Simulation summary

GFN1-xTB (tight binding) predicts that Ti3VC2N2 (space group R-3m) (uniaxially strained by +1.6% along [0001]) has an E_strain of 2.467 meV/atom and a uniaxial normal stress (compression negative) of 4.867 GPa. GFN1-xTB (tight binding) gives InGa4AlN6 (space group P3m1) ([0001] axis strained by -3%, remaining dimensions unchanged) an E_strain of 7.445 meV/atom and a uniaxial normal stress (compression negative) of -6.046 GPa. EAM (force field) predicts that TiTa (space group Cmmm) (+3% biaxial strain in the (001) plane, other dimensions held) has an E_strain of 30.52 meV/atom and an average of the two in-plane principal stresses (tension taken as positive) of 8.660 GPa. GGA-PBE predicts that CaCdF4 (space group R-3m) (+1.5% biaxial strain in the (10-10) plane) has an E_strain of 1.779 meV/atom and an average of the two in-plane principal stresses (tension taken as positive) of 1.672 GPa. SevenNet-0 (machine-learned potential) predicts that TaW2 (space group Fmmm) (+0.75% biaxial strain parallel to (001)) has an E_strain of 1.633 meV/atom and an average of the two in-plane principal stresses (tension taken as positive) of 2.051 GPa. rev-vdW-DF2 gives Sn6S5Se (space group Amm2) (-2% biaxial strain parallel to (001)) an E_strain of 7.773 meV/atom and an average of the two in-plane principal stresses (tension taken as positive) of -2.535 GPa. LDA gives InAl5N6 (space group P3m1) (-0.8% biaxial strain parallel to (0001)) an E_strain of 2.181 meV/atom and an average of the two in-plane principal stresses (tension taken as positive) of -3.486 GPa. GGA-PBEsol gives wurtzite beryllia (space group P6_3mc) (uniaxially strained by -1.6% along [0001]) an E_strain of 2.607 meV/atom and a uniaxial normal stress (compression negative) of -7.215 GPa. vdW-DF gives hcp zinc (space group P6_3/mmc) (+2.25% biaxial strain parallel to (11-20)) (remark: doubtful) an E_strain of 9.559 meV/atom. PET-OMAD-S (machine-learned potential) gives Cd4S3Se (space group C2/m) (ε_biax = -1.5% in the (001) plane, all other strains zero) an E_strain of 5.303 meV/atom and an average of the two in-plane principal stresses (tension taken as positive) of -2.905 GPa. PET-OMat-S (machine-learned potential) predicts that a sheet of NdLaBr4 (+1.5% biaxial strain in its plane) has an E_strain of 4.337 meV/atom and an average in-plane stress (tensile positive) of 0.986 N/m. PET-OMat-S (machine-learned potential) gives Sn4GeSi3 (space group R3m) (+1% biaxial strain parallel to (0001)) an E_strain of 1.176 meV/atom and an average of the two in-plane principal stresses (tension taken as positive) of 0.670 GPa. CHGNet 0.3.0 (machine-learned potential) predicts that Ni2Cu5 (space group C2/m) (ε_biax = +3.6% in the (001) plane, all other strains zero) has an E_strain of 26.98 meV/atom and an average of the two in-plane principal stresses (tension taken as positive) of 9.310 GPa. GGA-PBE gives Hf2ZrNbO8 (space group Pmm2) (+0.75% biaxial strain in the (001) plane) an E_strain of 2.013 meV/atom and an average of the two in-plane principal stresses (tension taken as positive) of 4.111 GPa. GGA-PBE predicts that SrAl2HfO6 (space group Imm2) ([100] axis strained by -4.5%, remaining dimensions unchanged) has an E_strain of 21.93 meV/atom and a uniaxial normal stress (compression negative) of -15.11 GPa. GGA-PBE gives Ge2BiSbTeSe4 (space group Cm) (-3.6% biaxial strain in the (100) plane) (remark: doubtful) an E_strain of 20.09 meV/atom. r²SCAN predicts that LaZnSbS (space group P4/nmm) (-3% biaxial strain parallel to (100)) has an E_strain of 6.331 meV/atom and an average of the two in-plane principal stresses (tension taken as positive) of -1.304 GPa. LDA predicts that Ti5AlI2 (space group I4/mmm) (uniaxially strained by -2% along [001]) has an E_strain of 1.368 meV/atom and a uniaxial normal stress (compression negative) of -1.080 GPa. rev-vdW-DF2 gives WNbSe2Te2 (space group P3m1) (+1.6% biaxial strain in the (0001) plane) an E_strain of 5.726 meV/atom and an average of the two in-plane principal stresses (tension taken as positive) of 2.464 GPa. GGA-PBEsol gives PbHg2ZnTe4 (space group Pmm2) (-0.5% biaxial strain in the (001) plane) an E_strain of 0.173 meV/atom and an average of the two in-plane principal stresses (tension taken as positive) of -0.143 GPa. rigid-ion Morse (force field) predicts that cassiterite (stannic oxide) (uniaxially strained by -1% along [001]) has an E_strain of 1.325 meV/atom and a uniaxial normal stress (compression negative) of -3.566 GPa. GGA-PBEsol gives GaAlAsSb (space group R3m) (+2% biaxial strain in the (10-10) plane, other dimensions held) an E_strain of 8.830 meV/atom and an average of the two in-plane principal stresses (tension taken as positive) of 2.725 GPa. rev-vdW-DF2 gives PbZnBiCl (space group P-6m2) (ε_biax = +2% in the (0001) plane, all other strains zero) (remark: doubtful) an E_strain of 4.197 meV/atom. rigid-ion Morse (force field) gives Zr3TiO8 (space group I-42m) (ε_biax = +2% in the (001) plane, all other strains zero) an E_strain of 17.27 meV/atom and an average of the two in-plane principal stresses (tension taken as positive) of 11.78 GPa.